formula & space group & method & computed bandgap [eV] \\
\hline
LiHfGe & I4/mmm & r2SCAN & 0.00 \\